When the initial uptake of HfCl4 after the inhibitor pyrrole (100 Pa; a full layer wherever it stays) on clean (111) surface of copper in comparison with amorphous HfO2 bearing 6.7 OH per square nanometer (precursor pressure at the surface 10 Pa) is calculated with transition-state theory on r2SCAN+rVV10 (no better than guessing on published processes) (remark: this method missed its lab check on sticking probabilities; first steps on ideal surfaces, not a film's selectivity; one patch of a glass that a learned potential made; this approach missed its lab check on selectivity; uptake on Cu(111) is rough; uptake on HfO2 is rough), the log10 of the uptake rate on Cu(111) over that on HfO2 (150 °C) is 0.0.